{"formula": "NbWMo4", "sg": "C2/m", "xc": "r²SCAN", "single-crystal elastic constant C44 [GPa]": 98.7, "single-crystal elastic constant C55 [GPa]": 121, "single-crystal elastic constant C66 [GPa]": 99.7, "single-crystal elastic constant C15 [GPa]": 27.3, "single-crystal elastic constant C25 [GPa]": -0.6, "single-crystal elastic constant C35 [GPa]": -26.1}
{"formula": "ZrRhPdGa", "sg": "I-4m2", "xc": "r²SCAN", "single-crystal elastic constant C11 [GPa]": 204, "single-crystal elastic constant C12 [GPa]": 183, "single-crystal elastic constant C13 [GPa]": 145, "single-crystal elastic constant C33 [GPa]": 261, "single-crystal elastic constant C44 [GPa]": 62.8, "single-crystal elastic constant C66 [GPa]": 134}
{"formula": "CoRh5Ga6", "sg": "Immm", "xc": "r²SCAN", "single-crystal elastic constant C11 [GPa]": 299, "single-crystal elastic constant C12 [GPa]": 170, "single-crystal elastic constant C13 [GPa]": 129, "single-crystal elastic constant C22 [GPa]": 269, "single-crystal elastic constant C23 [GPa]": 166, "single-crystal elastic constant C33 [GPa]": 295}
{"formula": "FeAu2InO6", "sg": "C2/c", "xc": "r²SCAN+U", "single-crystal elastic constant C44 [GPa]": 35.8, "single-crystal elastic constant C55 [GPa]": 60.2, "single-crystal elastic constant C66 [GPa]": 67.2, "single-crystal elastic constant C15 [GPa]": 63.1, "single-crystal elastic constant C25 [GPa]": -14.2, "single-crystal elastic constant C35 [GPa]": 17.6}
{"formula": "C8H11N4NaO8", "sg": "P-1", "xc": "r²SCAN+rVV10", "single-crystal elastic constant C45 [GPa]": -1.3, "single-crystal elastic constant C46 [GPa]": 0.0, "single-crystal elastic constant C56 [GPa]": -0.5}
{"formula": "Ca9In3N2", "sg": "P-3m1", "xc": "r²SCAN", "single-crystal elastic constant C11 [GPa]": 84.8, "single-crystal elastic constant C12 [GPa]": 19.1, "single-crystal elastic constant C13 [GPa]": 12.7, "single-crystal elastic constant C33 [GPa]": 88.6, "single-crystal elastic constant C44 [GPa]": 26.9, "single-crystal elastic constant C14 [GPa]": -4.6}
{"formula": "Ag2AuGaF6", "sg": "C2/m", "xc": "r²SCAN", "single-crystal elastic constant C11 [GPa]": 137, "single-crystal elastic constant C12 [GPa]": 32.1, "single-crystal elastic constant C13 [GPa]": 55.8, "single-crystal elastic constant C22 [GPa]": 64.2, "single-crystal elastic constant C23 [GPa]": 44.1, "single-crystal elastic constant C33 [GPa]": 85.1}
{"formula": "Ti2PdPt", "sg": "Cmmm", "xc": "r²SCAN", "single-crystal elastic constant C11 [GPa]": 326, "single-crystal elastic constant C12 [GPa]": 146, "single-crystal elastic constant C13 [GPa]": 75.5, "single-crystal elastic constant C22 [GPa]": 304, "single-crystal elastic constant C23 [GPa]": 146, "single-crystal elastic constant C33 [GPa]": 330}
{"formula": "LaMg9Ga3", "sg": "C2/m", "xc": "r²SCAN", "single-crystal elastic constant C46 [GPa]": -1.1}
{"formula": "Sc2GaVO6", "sg": "R3", "xc": "r²SCAN+U", "single-crystal elastic constant C15 [GPa]": 30.1}
{"formula": "Rh4GaGe3", "sg": "R3", "xc": "r²SCAN", "single-crystal elastic constant C11 [GPa]": 240, "single-crystal elastic constant C12 [GPa]": 113, "single-crystal elastic constant C13 [GPa]": 95.4, "single-crystal elastic constant C33 [GPa]": 224, "single-crystal elastic constant C44 [GPa]": 54.1, "single-crystal elastic constant C14 [GPa]": -13.9}
{"formula": "Ni4Nb2O9", "sg": "Pbcn", "xc": "r²SCAN+U", "single-crystal elastic constant C44 [GPa]": 68.1, "single-crystal elastic constant C55 [GPa]": 78.8, "single-crystal elastic constant C66 [GPa]": 82.5}